r2SCAN predicts that O_i defect in amorphous In-Ga oxide, cation ratio In:Ga = 1:2 (site whose q = 0 relaxed structure is a peroxide, Ga–O distances 1.91 and 1.94 Å to one O and 1.99 and 2.03 Å to its partner, n-type limit with E_F at the CBM, ½O2 reservoir) (remark: a learned potential made the glass; not checked against measurements, and a related check on crystals missed; a single hole may be bound too weakly; one site in one model; includes a lasting rearrangement of the glass) has a formation energy in charge state -1 of 0.12 eV.
HSE06 predicts that N-on-O substitutional defect near the amorphous Al2O3/amorphous InGa3Zn2O8 heterointerface (6.3 Å into the amorphous InGa3Zn2O8 from interface 1, at a site bonded to 1 Ga + 2 In + 1 Zn, Fermi level at the VBM of amorphous InGa3Zn2O8, against N2 molecules and O2 molecules) (remark: one site in one model; not checked against measurements) has a defect formation energy in charge state 0 of 4.81 eV and a defect formation energy in charge state -1 of 6.80 eV.
HSE06 (relaxed in HSE06) gives molecular N2 at an interstitial site in a-InGaZnO4 generated with a cooling rate of 3 K/ps (relative to N2 gas with E_F at the conduction band minimum, for a void-adjacent site whose q = 0 configuration is molecular N2 with neither N metal-bound) (remark: a learned potential made the glass; not checked against measurements; without dispersion; one site in one model; includes a lasting rearrangement of the glass) a formation energy in charge state 0 of 1.49 eV.
r2SCAN+rVV10//rev-vdW-DF2 predicts that Al(CH3) adsorbed on Al/Ni-terminated NiAl(110) precovered with 5.3 Al(CH3) per nm² (0.94 nm² cell) (remark: the same calculation in rev-vdW-DF2 missed its lab check on clean surfaces) has a formation energy, ΔE_form, using solid Al, CH4 gas and H2 gas as references of -0.41 eV and an adsorption energy relative to that on the clean surface (positive = destabilized) of -0.02 eV.
HSE06 gives interstitial hydrogen close to the interface of m-ZrO2(001) with amorphous SiO2 (0.1 Å into the amorphous SiO2 from interface 1, bonded to 1 O at charge +1, bonded to 1 Si + 1 Zr at charge -1, Fermi level at the VBM of monoclinic ZrO2, against H2 molecules) (remark: one site in one model; the H stays a proton, with its electrons on the stack's own atoms; a charge may be bound only by the small cell; not checked against measurements) a defect formation energy in charge state 0 of 1.55 eV.
rev-vdW-DF2 predicts that OCCH2CC(O)O on the (100) surface of iridium (remark: this method missed its lab check) has a ΔE_f (vs. H2O(g), CH4(g), H2(g)) of 4.44 eV.
HSE06 gives H_i defect in amorphous In-Sn oxide, cation ratio In:Sn = 9:1 (averaged over sites, E_F = CBM, ½H2 reference) (remark: a learned potential made the glass; not checked against measurements) a formation energy in charge state +1 of -1.27 eV and a defect formation energy ΔE_f(q = -1) with q = -1 limited to hydride geometries of 1.76 eV.
rev-vdW-DF2 predicts that CH2 adsorbed on a Ru(0001) slab already carrying 1.9 chd per nm² (1.59 nm² cell, chd: 1,3-cyclohexadiene) (remark: this method missed its lab check on clean surfaces) has an E_f (vs. CH4(g), H2(g)) of 0.54 eV.
RPBE//rev-vdW-DF2 predicts that Al(CH3CH(CH2)CH3)F adsorbed on Al-terminated D023-ZrAl3(110) (remark: the same calculation in rev-vdW-DF2 missed its lab check) has a formation energy taking Al(s), CH4(g), HF(g) and H2(g) as the reference states of 1.20 eV.
r2SCAN predicts that substitutional Al at the Si site near the interface between SiO2 and the polar faces of 4H-SiC (1.4 Å into the 4H-SiC from interface 2, the C face, (000-1), of 4H-SiC against SiO2, at a site bonded to 4 C, Fermi level at the VBM of 4H-SiC, against fcc Al and Si) (remark: one site in one model; not checked against measurements) has a defect formation energy in charge state 0 of 1.56 eV and a defect formation energy in charge state -1 of 2.17 eV.
HSE06 gives As on Ga's site near the interface of pseudomorphic In0.5Ga0.5As on InP(001) (5.2 Å into the In0.5Ga0.5As from interface 1, at a site bonded to 4 As, Fermi level at the VBM of In0.5Ga0.5As, against grey As and α-Ga) (remark: one site in one model; a hybrid's energy for a metal is a doubtful reference; not checked against measurements) a defect formation energy in charge state +2 of 1.60 eV, a defect formation energy in charge state +1 of 1.80 eV and a defect formation energy in charge state 0 of 2.27 eV.
RPBE//rev-vdW-DF2 predicts that TiCp2 adsorbed on Si/Ti-terminated Ti5Si3(0001) (remark: the same calculation in rev-vdW-DF2 missed its lab check; the program warned about an electronic state) has a formation energy, ΔE_form, using solid Ti, CH4 gas and H2 gas as references of 10.80 eV.